## Au₃AsSe₄ (Pmn2₁)
r²SCAN results
remark: the crystal is unstable
energy released on O₂ uptake: 9.68 eV per molecule